Computed values

crystal  space group  theory  density [g/cm³]  energy above competing phases [meV/atom]  cohesive energy [eV/atom]
CsInO₂  R3̄m  DFT (r2SCAN)  6.84  46  3.82